compound	symmetry	theory	near-Fermi-level density of states (DOS, window half-width ≈ 0.4 eV) [states/eV per atom]	spin polarization near the Fermi level [%]	maximum atom-resolved spin moment [μ_B]
AlFe3Si2	P6/mmm	HISS	0.205	-21.76	2.446